First-principles data

We ran r2SCAN meta-GGA on GeAs [R3m] and found that its net magnetization is 0.00 Bohr magnetons per atom.

We ran r2SCAN meta-GGA on BaNiGe3 [I4mm, #107] and found that its net magnetization is 0.00 Bohr magnetons per atom.

We ran r2SCAN meta-GGA on Nd2GaTe [Cmcm, #63] (remark: 4f moments left out; the magnetic order is undecided) and found that its net magnetization is 0.10 Bohr magnetons per atom.

We ran r2SCAN meta-GGA on half-Heusler ScPdBi [F-43m] and found that its net magnetization is 0.00 Bohr magnetons per atom.

We ran r2SCAN+rVV10 on Cs4CrSe4 [P4_2/nmc, #137] (remark: the magnetic order is undecided) and found that its net magnetization is 0.22 Bohr magnetons per atom.

When CaTcO3 [Pnma, #62] is calculated with r2SCAN meta-GGA, the net magnetization is 0.00 Bohr magnetons per atom.

We ran r2SCAN+rVV10 on chalcopyrite copper gallium ditelluride and found that its net magnetization is 0.00 Bohr magnetons per atom.

We ran r2SCAN meta-GGA on Li3BO3 [P21/c] and found that its net magnetization is 0.00 Bohr magnetons per atom.